{"compound": "CaNTl", "space_group": "P4/nmm, #129", "method": "optB88-vdW", "formation energy [eV per atom]": -0.68}
{"compound": "GeIn2MgN4", "space_group": "I-4, #82", "method": "AM05", "electron effective mass [electron masses]": 0.11}
{"compound": "CuPd3", "space_group": "P4/mmm, #123", "method": "HISS", "density of states within about 0.4 eV of the Fermi level [states/eV per atom]": 0.580, "highest zone-centre vibration of the computed cell [cm⁻¹]": 226.8}
{"compound": "C2CsCu", "space_group": "P4/mmm, #123", "method": "LDA", "elastic constant C11 [GPa]": 29.65, "elastic constant C12 [GPa]": 18.61, "elastic constant C13 [GPa]": 0.44, "elastic constant C33 [GPa]": 321.8, "elastic constant C44 [GPa]": 0.21}
{"compound": "TiRu3Al2", "space_group": "Cmmm", "method": "HSEsol", "volume [Å³ per atom]": 13.2}
{"compound": "FeCo2PdN", "space_group": "P4/mmm", "system": "+3.38% shear strain between [110] and [001]", "method": "optB86b-vdW", "density of states within about 0.2 eV of the Fermi level [states/eV per atom]": 0.951, "spin polarisation near the Fermi level [%]": -59.76, "largest spin moment on one atom [μB]": 2.642, "energy relative to the unstrained cell [meV/atom]": 3.160, "shear stress [GPa]": 2.737}
{"compound": "InNb2", "space_group": "I4/mmm, #139", "method": "HSE06", "remark": "without LO-TO splitting", "highest zone-center phonon [cm⁻¹]": 210}
{"compound": "Bi2Te2SeS", "space_group": "P-1", "method": "PBEsol", "volume [Å³ per atom]": 30.0}
{"compound": "C2Sc3", "space_group": "P-3m1, #164", "system": "at 10 GPa", "method": "r2SCAN", "change in volume [%]": -17.36}
{"compound": "As4Au2Ba3Cd2", "space_group": "P-3m1, #164", "system": "on the lattice of Ba3Au2Zn2As4", "method": "r2SCAN", "mean distance to the nearest neighbour [Å]": 2.834, "mean distance from the Cd site to its 4 nearest neighbours [Å]": 2.736}
{"compound": "GaPt2SrTi", "space_group": "I-4m2, #119", "method": "PET-MAD-S 1.6 (machine-learned potential)", "bulk modulus [GPa]": 101}
{"compound": "AgNa2RbS2", "space_group": "Pnnm, #58", "method": "SevenNet-l3i5 (machine-learned potential)", "remark": "doubtful: it relaxed to a cell whose proportions differ from the given one's by over 8%", "volume [Å³ per atom]": 29.0}
{"compound": "InN2Sc", "space_group": "P3m1, #156", "method": "DD-RSH-CAM", "computed smallest direct gap [eV]": 2.554}
{"compound": "HfN4NbW2", "space_group": "P3m1, #156", "method": "PBEsol", "elastic constant C33 [GPa]": 566.5, "elastic constant C44 [GPa]": 89.32, "Poisson's ratio (Hill average)": 0.324, "longitudinal speed of sound in a polycrystal [km/s]": 6.156, "transverse speed of sound in a polycrystal [km/s]": 3.144, "elastic Debye temperature [K]": 479.8}
{"compound": "YInN2", "space_group": "I41/amd", "method": "HSE06", "computed smallest direct gap [eV]": 2.390}
{"compound": "AgScTe2", "space_group": "R3m, #160", "method": "r2SCAN0", "computed smallest direct gap [eV]": 2.668}
{"compound": "NTiV", "space_group": "P3m1, #156", "method": "r2SCAN", "density of states within about 0.2 eV of the Fermi level [states/eV per atom]": 0.376, "mean Fermi velocity [10⁵ m/s]": 2.432, "Drude plasma energy (mean over directions) [eV]": 2.397, "Drude plasma energy (in the basal plane) [eV]": 2.246, "Drude plasma energy (along c) [eV]": 2.674, "resistivity times mean free path, ρλ (mean over directions) [10⁻¹⁶ Ω m²]": 25.51}
{"compound": "BaGe2LaSn2", "space_group": "P-3m1, #164", "method": "r2SCAN", "density of states within about 0.2 eV of the Fermi level [states/eV per atom]": 0.454, "Drude plasma energy (mean over directions) [eV]": 3.508, "Drude plasma energy (in the basal plane) [eV]": 4.107, "Drude plasma energy (along c) [eV]": 1.785, "resistivity times mean free path, ρλ (mean over directions) [10⁻¹⁶ Ω m²]": 25.33, "resistivity times mean free path, ρλ (in the basal plane) [10⁻¹⁶ Ω m²]": 19.15}
{"compound": "AlB2N3", "space_group": "P-4m2, #115", "method": "HSE06", "volume [Å³ per atom]": 7.2}
{"compound": "F6MgSn", "space_group": "Fm-3m, #225", "method": "LDA", "electron effective mass [electron masses]": 0.59}
{"compound": "MgZn3Se4", "space_group": "P-4m2", "method": "AM05", "remark": "doubtful: it includes the strain energy of another functional's geometry", "formation energy [eV per atom]": -0.79}
{"compound": "Ni2O7PbSn2", "space_group": "I4/mmm, #139", "method": "PBEsol", "remark": "not the ground state", "elastic constant C13 [GPa]": 93.59, "elastic constant C33 [GPa]": 256.8, "elastic constant C44 [GPa]": 53.91, "largest spin moment on one atom [μB]": 1.474, "Poisson's ratio (Hill average)": 0.316, "longitudinal speed of sound in a polycrystal [km/s]": 5.638}
{"compound": "LuSc2F9", "space_group": "R-3", "method": "PET-MAD-S 1.6 (machine-learned potential)", "remark": "doubtful: the cell and its end members may not have kept one structure", "energy of mixing from LuF3 and ScF3 in the P-3m1 structure [meV/atom]": -1.774}
{"compound": "AsNbZr", "space_group": "I4/mmm, #139", "system": "+1.6% biaxial strain in the (001) plane", "method": "HISS", "volume [Å³ per atom]": 18.5}